Within harmonic transition-state theory on rev-vdW-DF2, CNC(CH3)NC* → CH3CNC* + CN* on Ru(10-15) (remark: this method missed its lab check on barriers) is found to have a log10 of the forward rate constant in s⁻¹ (200 °C) of 7.1, a log10 of the forward rate constant in s⁻¹ (300 °C) of 8.2, a log10 of the forward rate constant in s⁻¹ (400 °C) of 8.9 and a log10 of the backward rate constant in s⁻¹ (300 °C, per site at unit coverages) of 1.6. the surface step H2O* + Br* → HBr* + OH* on the (110) face of molybdenum was studied in harmonic transition-state theory on RPBE//rev-vdW-DF2, where its log10 of the forward rate constant in s⁻¹ (200 °C, per site at unit coverages) equals -1.4, its log10 of the forward rate constant in s⁻¹ (300 °C, per site at unit coverages) equals 1.1, its log10 of the forward rate constant in s⁻¹ (400 °C, per site at unit coverages) equals 2.8 and its log10 of the backward rate constant in s⁻¹ (300 °C, per site at unit coverages) equals 12.1.